Calculated properties

When GaAuSr [Imm2] (along: 0 1 1) is calculated with r²SCAN+rVV10, the ideal tensile strength is 5.4 GPa and the strain at ultimate tensile strength (UTS) is 36 %.